{"compound": "Pb2CdI6", "space_group": "P3m1", "method": "DFT (LDA)", "volume [Å³ per atom]": 37.0}